DFT (PBEsol) predicts that monoclinic Sc6InN7 [No. 12] has a theoretical density of 5.045 g/cm3, a mean NN distance of 2.214 Å, an a of 13.86 Å, a b-axis lattice constant of 3.183 Å, a cell length c of 7.774 Å and a lattice parameter β (conventional cell) of 112.1 °.

DFT (PBEsol) gives cubic titanium dioxide [No. 227] (under biaxial strain of +2.4% in the (001) plane) a theoretical density of 1.811 g/cm3, a mean NN distance of 1.813 Å, a shortest bond length from O to its first coordination sphere of 1.813 Å, a maximum first-shell O–neighbour separation r_max of 1.813 Å and an out-of-plane strain normal to (001) of -3.817 %. Measurements on unstrained TiO2 (phase not stated) find a density of 4170 kg/m³ (rhombic form).